Simulation summary

RPBE-D3//r2SCAN+rVV10 predicts that Si2Cl6 adsorbed on hydroxylated rutile SnO2(110), with 4.7 terminal OH and 4.7 bridging OH per nm² (coverage 0.78 per nm², intact) (remark: not checked against measurements; depends on the slab's thickness; at best metastable, as a reacted form is lower in r2SCAN+rVV10) has an E_slab+ads − E_slab − E_ads,free of -0.51 eV.